Computed values

compound & case & theory & remark & result \\
\hline
pristine TiN(100) & reaction BuNH2 → C4H10N* + H* (by N-H scission, with the H going to the surface's N; BuNH2 = butylamine), 10 Pa gas pressure, 1.16 nm² cell & transition-state theory on optB88-vdW//r2SCAN+rVV10 & r2SCAN+rVV10 missed its lab check on sticking probabilities & log10 of the rate constant from the adsorbed state in s⁻¹ at 250 °C 3.7 \\
amorphous SiO2 with 4.1 OH per nm² & reaction [C2F3O2]* + HfCl4 → Cl* + [C2F3O2]HfCl3 at a full inhibitor layer of CF3COOH (bound by CF3COOH + OH* → C2O2F3* + H2O; 3.4 per nm²), 1.45 nm² cell, gas at 10 Pa & transition-state theory on rev-vdW-DF2//r2SCAN+rVV10 & not checked against measurements; an unconfirmed saddle; one patch of a glass that a learned potential made; the slab has a lower form; with estimated vibrations & log10 of the rate constant from the adsorbed state in s⁻¹ at 250 °C 1.0 \\
bare Mo(110) slab & reaction Ru(tmm)(CO)3 → C7H5O3Ru* + H* (by C-H scission; Ru(tmm)(CO)3 = tricarbonyl(trimethylenemethane)ruthenium) at a full inhibitor layer of butylphosphonic acid (bound by BuPO3H2 → PC4H10O3* + ½ H2; 5.9 per nm²), 10 Pa gas pressure, 1.54 nm² cell & transition-state theory on rev-vdW-DF2//r2SCAN+rVV10 & not checked against measurements; from a constrained structure, not a true saddle; with estimated vibrations & log10 of the rate constant from the adsorbed state in s⁻¹ at 250 °C -86.3 \\
amorphous Al2O3 with 7.2 OH/nm² & reaction O-H* + Hf(NMe2)4 → O-Hf(NMe2)3* + HNMe2 (Hf(NMe2)4 = tetrakis(dimethylamido)hafnium) at a full inhibitor layer of acetic acid (bound by AcOH + OH* → C2H3O2* + H2O; 5.4 per nm²), less one molecule per cell,, 10 Pa gas pressure, 1.11 nm² cell & transition-state theory on HSE06-D3(BJ)//r2SCAN+rVV10 & not checked against measurements; from a constrained structure, not a true saddle; one patch of a glass that a learned potential made; the reference layer relaxed to a lower form; the slab has a lower form; with estimated vibrations & log10 of the rate constant from the adsorbed state in s⁻¹ at 250 °C -9.1 \\
amorphous HfO2 with 6.7 OH/nm² & reaction O-H* + Hf(NMe2)4 → O-Hf(NMe2)3* + HNMe2 (Hf(NMe2)4 = tetrakis(dimethylamido)hafnium) at a full inhibitor layer of acetylacetone (enol) (bound by Hacac + OH* → C5H7O2* + H2O; 3.3 per nm²), 10 Pa gas pressure, 1.19 nm² cell & transition-state theory on optB88-vdW//r2SCAN+rVV10 & not checked against measurements; a surface atom is drawn up, over an unknown barrier; from a constrained structure, not a true saddle; one patch of a glass that a learned potential made; the top may be a constrained point on the way into the layer; the true top may be higher; with estimated vibrations & log10 of the rate constant from the adsorbed state in s⁻¹ at 250 °C -10.3 \\
hydroxylated (-111) surface of monoclinic ZrO2, with 4.5 bridging OH groups per nm² & reaction [C4H9S]* + Ru(EtCp)2 → EtCp* + [C4H9S]Ru(EtCp)* (Ru(EtCp)2 = bis(ethylcyclopentadienyl)ruthenium) at a full inhibitor layer of butanethiol (bound by BuSH + OH* → C4H9S* + H2O; 3.0 per nm²), less one molecule per cell,, 10 Pa gas pressure, 1.33 nm² cell & transition-state theory on HSE06-D3(BJ)//r2SCAN+rVV10 & not checked against measurements; from a constrained structure, not a true saddle; with estimated vibrations & log10 of the rate constant from the adsorbed state in s⁻¹ at 250 °C -8.7 \\
bare Ru(0001) slab & reaction SiMe2(C2H4CF3)(NMe2) → SiMe2(C2H4CF3)* + NMe2* (SiMe2(C2H4CF3)(NMe2) = (dimethylamino)dimethyl(3,3,3-trifluoropropyl)silane), 10 Pa gas pressure, 1.01 nm² cell & transition-state theory on rev-vdW-DF2//r2SCAN+rVV10 & this method missed its lab check on sticking probabilities; crowded by its periodic images; with estimated vibrations & log10 of the rate constant from the adsorbed state in s⁻¹ at 250 °C 2.7 \\
β-Si3N4(0001) with 6.0 OH and 6.0 NH per nm² & reaction N-H* + Hf(NMe2)4 → N-Hf(NMe2)3* + HNMe2 (Hf(NMe2)4 = tetrakis(dimethylamido)hafnium) at a full inhibitor layer of (dimethylamino)trimethylsilane (bound by SiMe3(NMe2) + H* → SiC3H9* + C2H7N; 2.0 per nm²), less one molecule per cell,, 1.50 nm² cell, gas at 10 Pa & transition-state theory on HSE06-D3(BJ)//r2SCAN+rVV10 & not checked against measurements; an unconfirmed saddle; other bonds change too; the slab has a lower form; with estimated vibrations & log10 of the rate constant from the adsorbed state in s⁻¹ at 250 °C -0.7 \\
amorphous Ta2O5 with 4.7 OH per nm² & reaction [C5H13O2Si]* + Ru(tmm)(CO)3 → [C5H13O2Si]Ru(tmm)(CO)2* + CO (Ru(tmm)(CO)3 = tricarbonyl(trimethylenemethane)ruthenium) at a full inhibitor layer of trimethoxy(propyl)silane (bound by Si(nPr)(OMe)3 + H* → SiC5H13O2* + CH4O; 1.6 per nm²), less one molecule per cell,, 1.27 nm² cell, gas at 10 Pa & transition-state theory on HSE06-D3(BJ)//r2SCAN+rVV10 & not checked against measurements; an unconfirmed saddle; one patch of a glass that a learned potential made; the slab has a lower form; with estimated vibrations & log10 of the rate constant from the adsorbed state in s⁻¹ at 250 °C -7.1 \\
H-passivated Si(100)-2×1 with each dimer atom bonded to one H & reaction Hf(NEtMe)4 → Hf(NEtMe)3* + NEtMe* (opening one of the surface's Si-Si bonds; Hf(NEtMe)4 = tetrakis(ethylmethylamido)hafnium), 10 Pa gas pressure, 1.18 nm² cell & transition-state theory on optB88-vdW//r2SCAN+rVV10 & r2SCAN+rVV10 missed its lab check on sticking probabilities; crowded by its periodic images; with estimated vibrations & log10 of the rate constant from the adsorbed state in s⁻¹ at 250 °C 0.2 \\
bare W(110) slab & reaction Ru(EtCp)2 → Ru(EtCp)* + EtCp* (Ru(EtCp)2 = bis(ethylcyclopentadienyl)ruthenium) at a full inhibitor layer of acetic acid (bound by AcOH → C2H3O2* + ½ H2; 7.4 per nm²), 10 Pa gas pressure, 1.48 nm² cell & transition-state theory on rev-vdW-DF2//r2SCAN+rVV10 & not checked against measurements; a surface atom is drawn up, over an unknown barrier; from a constrained structure, not a true saddle; its electronic state is in doubt; the inhibitors move aside, over an unknown barrier; with estimated vibrations & log10 of the rate constant from the adsorbed state in s⁻¹ at 250 °C -84.6 \\
amorphous TiO2 with 4.1 OH/nm² & reaction MoCl5 → MoCl4* + Cl* at a full inhibitor layer of 3-hexyne (bound by hexyne + H* → C6H11*; 2.7 per nm²), 10 Pa gas pressure, 1.46 nm² cell & transition-state theory on optB88-vdW//r2SCAN+rVV10 & not checked against measurements; from a constrained structure, not a true saddle; one patch of a glass that a learned potential made; with estimated vibrations & log10 of the rate constant from the adsorbed state in s⁻¹ at 400 °C 6.5 \\